{"formula": "rhombohedral NaN₃", "xc": "HSE06 under pressure (with r2SCAN's cells and pressures)", "HSE06 minimum direct gap deformation potential dE_g^dir/d ln V [eV]": 0.59}